DFT results

formula	case	method	remark	result
dissociation of adsorbed HCHO into adsorbed HCO and H on CO-precovered Ir(111) (7.8 CO per nm²)	1.03 nm² cell	harmonic transition-state theory on r2SCAN+rVV10//rev-vdW-DF2	the same calculation in rev-vdW-DF2 missed its lab check on clean surfaces' barriers; the layer rearranges into a higher form than its reference, and a lower one may exist; any barrier to entering the layer is left out; the saddle is mainly another motion than the bond's breaking	common logarithm of the reaction probability per surface collision from the gas phase at 300 °C, layer blocking not included 0.0
MoOCl₄* → MoCl₄* + O* on Mo(110) precovered with 14.3 Al/nm²	1.12 nm² cell	harmonic transition-state theory on optB88-vdW//rev-vdW-DF2	the same calculation in rev-vdW-DF2 missed its lab check on clean surfaces' barriers; the saddle has no imaginary mode on a rigid slab; may be too fast, as any rise to the separated fragments isn't counted	log10 of the reaction probability per incident gas molecule at 300 °C 0.0
hydrogen loss from adsorbed CH₃CH₂I (CH₃CH₂I* → CH₃CHI* + H*) on the Rh(111) slab carrying 1.9 preadsorbed C5H4Me groups per nm²	1.57 nm² cell	harmonic transition-state theory on r2SCAN+rVV10//rev-vdW-DF2	the same calculation in rev-vdW-DF2 missed its lab check on clean surfaces' barriers; any barrier to entering the layer is left out; only an estimate, as no saddle converged; the slab's lower magnetic state isn't used; further bonds break past the saddle	common logarithm of the reaction probability per surface collision from the gas phase at 300 °C, layer blocking not included 0.0
CH₃OH* → CH₃O* + H* on Ru(101̄5) precovered with 1.2 dmbd nm⁻²	1.69 nm² cell, dmbd: 2,3-dimethylbutadiene	harmonic transition-state theory on r2SCAN+rVV10//rev-vdW-DF2	the same calculation in rev-vdW-DF2 missed its lab check on clean surfaces' barriers; any barrier to entering the layer is left out	common logarithm of the reaction probability per surface collision from the gas phase at 300 °C, layer blocking not included 0.0
Si₂H₆* → SiH₃SiH₂* + H* on F-precovered, Si-terminated NbSi₂(101̄2) (16.3 F/nm²)	1.53 nm² cell	harmonic transition-state theory on r2SCAN+rVV10//rev-vdW-DF2	the same calculation in rev-vdW-DF2 missed its lab check on clean surfaces' barriers; the layer has a lower arrangement that the search missed; the surface itself rearranges; the layer rearranges into a higher form than its reference, and a lower one may exist; may include a further rebuilding of the surface	common logarithm of the reaction probability per surface collision from the gas phase at 300 °C, layer blocking not included -15.5
Si₃H₈* → SiH₃SiHSiH₃* + H* step on NiSi(111) with Ni/Si termination and a dmap precoverage of 1.9 nm⁻²	1.54 nm² cell, dmap: 1-dimethylamino-2-propoxide	harmonic transition-state theory on rev-vdW-DF2	this method missed its lab check on clean surfaces' barriers; the layer has a lower arrangement that the search missed; any barrier to entering the layer is left out	common logarithm of the reaction probability per surface collision from the gas phase at 300 °C, layer blocking not included -1.0